{"compound": "bare Ru(0001) slab", "system": "reaction Ru(dmbd)(CO)3 → Ru(dmbd)(CO)3* (between the inhibitors; Ru(dmbd)(CO)3 = tricarbonyl(2,3-dimethylbutadiene)ruthenium) at a full inhibitor layer of ethanol (bound by EtOH → C2H5O* + ½ H2; 5.7 per nm²), less one molecule per cell,, 1.57 nm² supercell", "method": "optB88-vdW//r2SCAN+rVV10", "remark": "not checked against measurements; other bonds change too; the inhibitors move aside, over an unknown barrier", "reaction energy (from the separated reactants to the adsorbed products) [eV]": -1.59}
{"compound": "OH-terminated amorphous Al₂O₃ (7.2 OH nm⁻²)", "system": "reaction OH* + BuPO3H2 → O2P(OH)Bu* + H2O (BuPO3H2 = butylphosphonic acid), 1.11 nm² supercell", "method": "r2SCAN+rVV10", "remark": "not checked against measurements; one patch of a glass that a learned potential made; other bonds change too; the path is probably at a poor site; the slab has a lower form", "reaction energy (from the separated reactants to the adsorbed products) [eV]": -1.63, "reaction energy (from the separated reactants to the separated products) [eV]": -0.49, "desorption energy of the gaseous product [eV]": 1.14}
{"compound": "pristine TiN(100)", "system": "reaction CF3C2H4SH → C3H4F3S* + H* (by S-H scission, on the surface's metal atoms), 1.16 nm² supercell", "method": "optB88-vdW//r2SCAN+rVV10", "remark": "not checked against measurements", "reaction energy (from the separated reactants to the adsorbed products) [eV]": -1.26}
{"compound": "surface decomposition of CH₂CC* to CHCC* + H* on the Si termination of CoSi₂(111)", "method": "r2SCAN+rVV10//rev-vdW-DF2", "remark": "not checked against measurements", "reaction energy (each species adsorbed separately) [eV]": 0.25}
{"compound": "elementary step CH₃CH₂OH* + Cl* → CH₃CH₂O* + HCl* on Co(0001)", "method": "rev-vdW-DF2", "remark": "not checked against measurements", "reaction energy (each species adsorbed separately) [eV]": 0.98}
{"compound": "surface step CH₂C* ⟶ CH₂* + C* on the silicon-terminated (112) facet of tetragonal MoSi₂", "method": "rev-vdW-DF2", "remark": "not checked against measurements; the surface itself rearranges", "reaction energy (each species adsorbed separately) [eV]": 0.84}
{"compound": "α-cristobalite SiO2(101) with 4.9 single silanols per nm²", "system": "reaction O-H* + SiMe3(NC4H8) → O-SiMe3* + pyrrolidine (first ligand exchange), 1.63 nm² cell", "method": "ωB97M-V//r2SCAN+rVV10", "remark": "not checked against measurements; the by-product is still bonded", "reaction energy (from the separated reactants to the adsorbed products, before desorption) [eV]": -0.64}
{"compound": "elementary step *SiCl → *Cl + *Si on Rh(211)", "method": "optB88-vdW//rev-vdW-DF2", "remark": "not checked against measurements", "reaction energy (each species adsorbed separately) [eV]": -0.40}
{"compound": "β-Si3N4(0001) with 6.0 NH2 and 6.0 NH per nm²", "system": "etch step (*N)2(*NH)SiF + CH2F2(g) → (*N)2SiF2 + *NH(CH2F) (CH2F2 breaking the Si-N back bond (to *NH)), 1.50 nm² cell", "method": "r2SCAN+rVV10", "remark": "not checked against measurements; other bonds change too", "reaction energy (from the separated reactants to the product) [eV]": 1.69, "reaction energy (from the separated reactants to the product, at the best site found) [eV]": 1.83}
{"compound": "loss of one Cl atom from adsorbed WCl₄ to the W(110) surface, leaving WCl₃* and Cl*", "method": "RPBE//rev-vdW-DF2", "remark": "this method puts whole depositions too far uphill", "reaction energy (each species adsorbed separately) [eV]": -0.84}
{"compound": "loss of one N atom from adsorbed NHN to the Mo(110) surface, leaving NH* and N*", "method": "RPBE//rev-vdW-DF2", "remark": "not checked against measurements", "reaction energy (each species adsorbed separately) [eV]": -2.16}
{"compound": "bare Cu(111) slab", "system": "reaction C4H10N* + H2 → BuNH2 + H* at a full inhibitor layer of butylamine (bound by BuNH2 → C4H10N* + ½ H2; 6.1 per nm²), 1.48 nm² supercell", "method": "optB88-vdW//r2SCAN+rVV10", "remark": "r2SCAN+rVV10 missed its lab check on layers' densities and losses", "reaction energy (from the separated reactants to the adsorbed products) [eV]": -0.56, "reaction energy (from the separated reactants to the separated products) [eV]": 0.51, "reaction energy (from the separated reactants to the separated products, with the surface annealed) [eV]": 0.43, "desorption energy of the gaseous product [eV]": 1.06}
{"compound": "otherwise H-covered Si(110)", "system": "reaction GaCl3(g) → GaCl2* + Cl* (dissociative adsorption) at two bonded surface atoms (bare Si and bare Si), 1.25 nm² cell", "method": "RPBE//r2SCAN+rVV10", "remark": "not checked against measurements", "reaction energy (from the separated reactants to the product) [eV]": -1.83}
{"compound": "the reaction TiCl4* + AlH2* → AlH2Cl* + TiCl3* on Al-terminated γ-TiAl(110)", "method": "optB88-vdW//rev-vdW-DF2", "remark": "this method puts whole depositions too far uphill; a bond is so stretched that an adsorbate may be little more than its pieces", "reaction energy (each species adsorbed separately) [eV]": 0.03}
{"compound": "stepped (0001) surface of 4H-SiC (bilayer step height), all other surface sites capped by H", "system": "reaction H(g) + SiH3* → SiH2* + H2(g) (abstraction by a radical) at a surface C atom at a step's edge, H on an adjacent C, 2.62 nm² surface cell", "method": "r2SCAN+rVV10", "remark": "not checked against measurements", "reaction energy (from the separated reactants to the separated products) [eV]": -0.78, "reaction energy (from the separated reactants to the adsorbed products, before desorption) [eV]": -0.80, "desorption energy of the gaseous product [eV]": 0.02}
{"compound": "OH-terminated amorphous InGaZnO₄ (6.9 OH nm⁻²)", "system": "reaction O-[C3H9Si]* + MoO2Cl2 → O-MoO2Cl* + [C3H9Si]Cl at a full inhibitor layer of (dimethylamino)trimethylsilane (bound by SiMe3(NMe2) + H* → SiC3H9* + C2H7N; 3.4 per nm²), less one molecule per cell,, 1.16 nm² supercell", "method": "rev-vdW-DF2//r2SCAN+rVV10", "remark": "not checked against measurements; one patch of a glass that a learned potential made; other bonds change too; the slab has a lower form", "reaction energy (from the separated reactants to the adsorbed products) [eV]": -0.69, "reaction energy (from the separated reactants to the separated products) [eV]": -0.33}
{"compound": "loss of one H atom from adsorbed C₂H₅ to the Ir(111) surface, leaving CH₃CH* and H*", "method": "r2SCAN+rVV10//rev-vdW-DF2", "remark": "not checked against measurements", "reaction energy (each species adsorbed separately) [eV]": -0.24}
{"compound": "reaction cyclo[CH(SiCl)CHCHCHCH]* → (Cp)* + SiCl* on Si/Ti-terminated C54-TiSi2(131) (axes a < b < c)", "method": "r2SCAN+rVV10//rev-vdW-DF2", "remark": "not checked against measurements", "reaction energy (each species adsorbed separately) [eV]": -1.09}
{"compound": "reaction AlCl* + H* → Al* + HCl* on Al/Ni-terminated NiAl(110)", "method": "r2SCAN+rVV10//rev-vdW-DF2", "remark": "this method puts whole depositions too far uphill", "reaction energy (each species adsorbed separately) [eV]": 2.60}
{"compound": "the reaction Ru(Me-amd)(CO)2* → Ru(CO)2* + Me-amd* on Al-terminated RuAl(100)", "system": "Me-amd: N,N'-dimethylacetamidinate", "method": "rev-vdW-DF2", "remark": "this method puts whole depositions too far uphill", "reaction energy (each species adsorbed separately) [eV]": -0.67}
{"compound": "reaction CH* → C* + H* on Si-terminated IrSi(011) (axes b < a < c)", "method": "r2SCAN+rVV10//rev-vdW-DF2", "remark": "not checked against measurements", "reaction energy (each species adsorbed separately) [eV]": 0.50}
{"compound": "loss of one O atom from adsorbed O₃ to the Pt(111) surface, leaving O₂* and O*", "method": "RPBE//rev-vdW-DF2", "remark": "not checked against measurements", "reaction energy (each species adsorbed separately) [eV]": -1.30}
{"compound": "a-SiN:H ([H] = 20 at.%, cell composition Si₄₄N₆₂H₂₆)", "system": "reaction Si-H + H2 → Si-H + H2 of one molecule with one Si-H bond, at one 1.48 Å Si–H bond selected for a low transition-state energy, attacked Si coordinated by 1 H and 3 N, leaving H by 1 Si", "method": "PBE0-D3(BJ) on r2SCAN+rVV10 geometries", "remark": "the same calculation in r2SCAN+rVV10 missed its lab check on reaction energies; the glass is a bond-switching model; an exchange, so it measures only a rearrangement of the glass", "reaction energy (from the free gas and the empty glass, with the by-product removed to the gas, negative if favourable) [eV]": 0.00}
{"compound": "OH-terminated amorphous HfO₂ (6.7 OH nm⁻²)", "system": "reaction O-H* + HfCl4 → O-HfCl3* + HCl at a full inhibitor layer of ethanethiol (bound by EtSH + OH* → C2H5S* + H2O; 3.3 per nm²), 1.19 nm² supercell", "method": "r2SCAN+rVV10", "remark": "not checked against measurements; one patch of a glass that a learned potential made; the separated products may be too high", "reaction energy (from the separated reactants to the separated products) [eV]": -0.60}
{"compound": "the reaction CH3CHCH2N(CH3)CH3* → CH3CHCHN(CH3)CH3* + H* on Al-terminated θ-CuAl2(001)", "method": "optB88-vdW//rev-vdW-DF2", "remark": "not checked against measurements", "reaction energy (each species adsorbed separately) [eV]": 0.38}
{"compound": "Al(CH₃)₃* → Al(CH₃)₂* + CH₃* on Al/Rh-terminated RhAl(110)", "method": "rev-vdW-DF2", "remark": "this method puts whole depositions too far uphill", "reaction energy (each species adsorbed separately) [eV]": -0.13}